Calculations on α′-NaV2O5 with r2SCAN+D3 yield a spin contribution to the V magnetic moment of 0.35 μB.

Calculations on pentavanadium trisilicide (I4/mcm) with HSEsol yield a spin contribution to the V magnetic moment of 0.00 μB.

Calculations on VAu2 (Cmcm) with vdW-DF3-opt2 yield a spin contribution to the V magnetic moment of 1.82 μB.

With MS2, we obtain for calcite-type VBO3 (R-3c) a spin contribution to the V magnetic moment of 1.58 μB.

With vdW-DF-cx, we obtain for NaV2O4 (C2/c) a spin contribution to the V magnetic moment of 0.00 μB.

Calculations on Heusler Ni2VSn (Fm-3m) with r2SCAN0 yield a spin contribution to the V magnetic moment of 2.14 μB.

Calculations on A15 V3Si (Pm-3n) with rev-vdW-DF2 yield a spin contribution to the V magnetic moment of 0.00 μB.

With PBE+D3, we obtain for alpha-VIr a spin contribution to the V magnetic moment of 0.00 μB.